With the RPA on the spins' coupling (on r²SCAN+U's orbitals), we obtain for OsBr2F2 (Cmmm) a RPA ferromagnetic stabilization energy of -29 meV per magnetic atom.
With r2SCAN, we obtain for O<sub>4</sub>SnZr (Cmmm) a mass of O<sub>2</sub> liberated in step 1 per unit mass of starting material of 11.7 %.